DFT results

* gaseous CHF2CF2CH2F, name: 1,1,2,2,3-pentafluoropropane: ωB97M-V//ωB97X-D3(BJ) (remark: the ion is at best metastable) F-centred 2p character of the orbital holding the additional electron in the fragmented anion 76 %, C-centred 2p character of the orbital holding the additional electron in the fragmented anion 20 %, excess-electron orbital RMS radius, dissociated anion 1.6 Å